Computed values

Ca2PtGe2 (space group C2/m), neutral germanium-site vacancy (V_Ge) (4-fold site), 30-atom cell
functional: DFT-PBEsol
electronic DOS in a window of about ±0.4 eV centered on the Fermi energy: 0.448 states/eV per atom

Sr2MnFeO6 (space group P4/mmm), neutral strontium-site vacancy (V_Sr), 40-atom cell
functional: OFR2
electronic DOS in a window of about ±0.4 eV centered on the Fermi energy: 0.367 states/eV per atom
near-EF spin polarization: 23.87 %
net μ_spin per cell: 26.1 μ_B
maximum local spin moment: 2.734 μ_B

Ni2Al5 (space group C2/c)
functional: DFT (LDA)
electronic DOS in a window of about ±0.4 eV centered on the Fermi energy: 0.301 states/eV per atom

Sc5Ti3N8 (space group R-3m), neutral nitrogen-site vacancy (V_N) (next to 4 Sc and 2 Ti), 32-atom cell
functional: HSEsol
electronic DOS in a window of about ±0.4 eV centered on the Fermi energy: 0.226 states/eV per atom

GdCo9Si2 (space group I41/amd), palladium atom occupying a cobalt lattice site (Pd_Co) (12-fold site), 1 in 18
functional: DFT-r2SCAN
electronic DOS in a window of about ±0.4 eV centered on the Fermi energy: 0.949 states/eV per atom
near-EF spin polarization: -54.15 %
net μ_spin per cell: 34.85 μ_B
maximum local spin moment: 6.660 μ_B

Ti5Te4 (space group I4/m), cobalt atom occupying a titanium lattice site (Co_Ti) (12-fold site), 20% Co
functional: DFT-r2SCAN
electronic DOS in a window of about ±0.4 eV centered on the Fermi energy: 0.601 states/eV per atom
near-EF spin polarization: -6.83 %
net μ_spin per cell: 1.739 μ_B
maximum local spin moment: 1.744 μ_B

La2Au3Zn4Ga (space group P-4m2), neutral gold-site vacancy (V_Au) (4-fold site), 30-atom cell
functional: DFT-PBEsol
electronic DOS in a window of about ±0.4 eV centered on the Fermi energy: 0.604 states/eV per atom

Hf2Ge (space group I4/mcm), calcium atom occupying a hafnium lattice site (Ca_Hf), 1 in 16
functional: DFT-r2SCAN
electronic DOS in a window of about ±0.4 eV centered on the Fermi energy: 0.529 states/eV per atom

SrPtAuIn (space group R3m), tin atom occupying an indium lattice site (Sn_In), 1 in 8
functional: SOGGA
remark: doubtful: the average over energy may be far from the value at the Fermi level itself, and can even change the other way
electronic DOS in a window of about ±0.4 eV centered on the Fermi energy: 0.418 states/eV per atom

Hf2V3Rh (space group R-3m)
functional: DFT-r2SCAN
electronic DOS in a window of about ±0.4 eV centered on the Fermi energy: 0.788 states/eV per atom

V3FePt12 (space group P4/mmm), gold atom occupying a platinum lattice site (Au_Pt) (site 2 of 5), 4.17% Au
functional: DFT-r2SCAN
electronic DOS in a window of about ±0.4 eV centered on the Fermi energy: 0.835 states/eV per atom
near-EF spin polarization: 32.48 %
net μ_spin per cell: 17.73 μ_B
maximum local spin moment: 3.606 μ_B

Sc7Ga3N2 (space group Cmmm), neutral scandium-site vacancy (V_Sc) (site 1 of 4), 24-atom cell
functional: r2SCAN-L
electronic DOS in a window of about ±0.4 eV centered on the Fermi energy: 0.532 states/eV per atom